According to DFT-r2SCAN, an In atom (neighbours O at 2.05, 2.11, 2.15, 2.15 and 2.26 Å; nearest metal Zn at 3.02 Å; 3.24 Å from the defect) at interstitial H (charge 0; as H on metal; nearest metals Zn at 1.7 Å, Zn at 1.8 Å, In at 2.4 Å, Zn at 2.5 Å and In at 3.2 Å) in glassy InGaZnO4 (remark: a learned potential made the glass; this form is never the stable one in HSE06) has a s-like net spin within the atom's PAW radius of -0.001 electrons, a p-projected spin density integrated over the atomic PAW sphere of -0.002 electrons and a d spin density integrated over the atom's PAW sphere of 0.000 electrons.